DFT results

Nb3IBr7 (P3m1) / r2SCAN+rVV10 / electron density-of-states effective mass: 7.0 m_e / Nc at 300 K: 4.7e+20 cm⁻³ / energy distance to the next-lowest conduction band with the same spin orientation: 0.11 eV / effective mass (holes): 8.3 m_e / hole DOS mass mdh: 8.2 m_e / valence band effective density of states Nv at 300 K: 5.8e+20 cm⁻³